First-principles data

With r2SCAN+rVV10, we obtain for the 193Ir Mössbauer spectrum of Ba4IrAuI2 [P2/m] a Mössbauer quadrupole splitting of iridium of -1.03 mm/s, a V$_{zz}$(Ir) of -6.60 ×10²¹ V/m² and an asymmetry parameter of the electric field gradient at Ir of 0.27. With r2SCAN with HSE06 band edges, we obtain for substitutional nickel on the gallium site in triclinic Bi$_{25}$GaO$_{39}$ [No. 1] a transition level ε(1-/3-) measured down from the CBM of 0.19 eV. Calculations on tetragonal Fe$_2$RhPt$_4$Cu [No. 99] with r2SCAN with spin–orbit coupling yield a μ$_{orb}$ of Rh (spins ∥ c) of 0.064 μ_B, a Rh orbital moment for magnetization along the a axis of 0.044 μ_B and a Cu orbital moment for magnetization along the a axis of -0.013 μ_B. Calculations on Ba8Au4Zn [C2/m] with r²SCAN yield a ρ × λ (worst axis) of 61.9 ×10⁻¹⁶ Ω m² and a charge-current spin polarization P$_j$ of 3 %.